At the r2SCAN level, an O atom (bonded to 2 In and 2 Ga; to 1 In and 2 Ga without the defect; 3.23 Å from the defect) at an O vacancy (charge 0; the missing O was bonded to 1 In, 1 Ga and 2 Zn; nearest metals In at 1.7 Å, Ga at 1.7 Å, Zn at 2.4 Å, Zn at 2.8 Å and In at 3.6 Å) in amorphous InGaZnO4 (remark: such values missed their lab check; a learned potential made the glass) shows a NQCC C_Q for ¹⁷O of 3.91 MHz and a η (EFG) of 0.49.